Simulation summary

r2SCAN run on hexagonal Ru5B2 (P63/mmc, no. 194) finished: density = 10.78 g/cm³, energy above competing phases = 85 meV/atom, cohesive energy = 6.38 eV/atom, states at Fermi level = 0.48 per eV per atom
r2SCAN run on W3Sn2 (Pmmn) finished: density = 12.64 g/cm³, energy above competing phases = 81 meV/atom, cohesive energy = 6.00 eV/atom, states at Fermi level = 0.43 per eV per atom
r2SCAN run on MnFe2Pd (P4/mmm) finished: density = 8.41 g/cm³, energy above competing phases = 127 meV/atom, cohesive energy = 4.31 eV/atom, states at Fermi level = 0.34 per eV per atom
r2SCAN+U run on monoclinic CrTc2O2F7 (C2/c, no. 15) finished: density = 4.56 g/cm³, energy above competing phases = 3 meV/atom
r2SCAN run on cubic calcium hexafluorotitanate (CaTiF6) (Fm-3m, no. 225) finished: density = 2.40 g/cm³, energy above competing phases = -21 meV/atom, cohesive energy = 5.42 eV/atom
r2SCAN run on orthorhombic Ti3WN6 (Fdd2, no. 43) finished: density = 6.13 g/cm³, cohesive energy = 6.21 eV/atom
r2SCAN run on cubic ScMn7Co16Si8 (Fm-3m, no. 225) finished: density = 7.49 g/cm³, energy above competing phases = 13 meV/atom, cohesive energy = 4.85 eV/atom, states at Fermi level = 0.30 per eV per atom
r2SCAN+rVV10 run on AgNbS2 (P63/mmc), no spin finished: density = 5.83 g/cm³, cohesive energy = 4.97 eV/atom, states at Fermi level = 0.097 per eV per atom
r2SCAN run on orthorhombic Cu3SiO5 (Cmc21, no. 36) finished: density = 4.60 g/cm³, energy above competing phases = 76 meV/atom, cohesive energy = 4.84 eV/atom
r2SCAN+rVV10 run on trigonal TiGe2N4 (P-3m1, no. 164) finished: density = 5.28 g/cm³, energy above competing phases = 50 meV/atom, cohesive energy = 5.30 eV/atom
r2SCAN run on orthorhombic calcium scandate (CaSc2O4) (Pnma, no. 62) finished: density = 3.92 g/cm³, energy above competing phases = -17 meV/atom, cohesive energy = 6.76 eV/atom [experimental value: density 3.89 g/cm³]
r2SCAN run on MgMn4Ge3 (P4mm) finished: density = 5.87 g/cm³, energy above competing phases = 63 meV/atom, cohesive energy = 3.45 eV/atom, states at Fermi level = 0.38 per eV per atom
r2SCAN run on cubic Ti3Pd8Zn2Sn3 (Pm-3m, no. 221) finished: density = 9.62 g/cm³, energy above competing phases = 36 meV/atom, cohesive energy = 4.31 eV/atom, states at Fermi level = 0.37 per eV per atom
r2SCAN+rVV10 run on orthorhombic Pd5As3 (Pmc21, no. 26) finished: density = 9.71 g/cm³, energy above competing phases = 44 meV/atom, cohesive energy = 4.26 eV/atom, states at Fermi level = 0.50 per eV per atom
r2SCAN+rVV10 run on triclinic Ag2CuSbO4 (P1, no. 1) finished: density = 7.28 g/cm³, energy above competing phases = 37 meV/atom, cohesive energy = 3.99 eV/atom, states at Fermi level = 0.17 per eV per atom
r2SCAN run on MoO (I4132) finished: density = 7.99 g/cm³, energy above competing phases = 61 meV/atom, cohesive energy = 5.76 eV/atom, states at Fermi level = 0.56 per eV per atom
r2SCAN run on Co3Ni3Cu (P2/m) finished: density = 9.21 g/cm³, energy above competing phases = 9 meV/atom, cohesive energy = 4.59 eV/atom, states at Fermi level = 0.58 per eV per atom
r2SCAN+rVV10 run on triclinic Ca4TiSi4O14·5H2O (P1, no. 1) finished: density = 2.84 g/cm³, cohesive energy = 5.30 eV/atom
r2SCAN run on monoclinic Ga3WN5 (P21, no. 4) finished: density = 6.54 g/cm³, energy above competing phases = 114 meV/atom, cohesive energy = 4.97 eV/atom
r2SCAN run on monoclinic BaLa2SnTe2 (C2/c, no. 15) finished: density = 5.70 g/cm³, energy above competing phases = 92 meV/atom, cohesive energy = 4.52 eV/atom, states at Fermi level = 0.05 per eV per atom
r2SCAN run on orthorhombic platinum digermanide (PtGe2) (Pnnm, no. 58) finished: density = 10.64 g/cm³, cohesive energy = 4.80 eV/atom, states at Fermi level = 0.341 per eV per atom
r2SCAN run on Ir4B (Cmcm) finished: density = 20.20 g/cm³, energy above competing phases = 194 meV/atom, cohesive energy = 6.86 eV/atom, states at Fermi level = 0.87 per eV per atom
r2SCAN run on tetragonal La2MnIrN4 (P4/mmm, no. 123) finished: density = 8.71 g/cm³, cohesive energy = 5.65 eV/atom, states at Fermi level = 0.217 per eV per atom
r2SCAN run on TiIr2O6 (P-421m) finished: density = 9.20 g/cm³, energy above competing phases = 47 meV/atom, cohesive energy = 5.69 eV/atom, states at Fermi level = 0.40 per eV per atom